{"formula": "α-cristobalite SiO2(101) with a single-silanol density of 4.9 nm⁻²", "case": "reaction O-Ta(OEt)4* + H2O → O-Ta(OH)(OEt)3* + EtOH (co-reactant's ligand exchange; following O-H* + Ta(OEt)5 → O-Ta(OEt)4* + EtOH; the grafted Ta is bonded to one O and one OH of the surface), periodic cell with a 1.63 nm² cross section", "xc": "HSE06-D3(BJ)//r²SCAN+rVV10", "remark": "r2SCAN+rVV10 missed its lab check on barriers", "forward barrier from the adsorbed state [eV]": 0.28, "relative energy of the TS (separated reactants = 0) [eV]": -0.53, "backward activation energy from the adsorbed product complex [eV]": 0.06}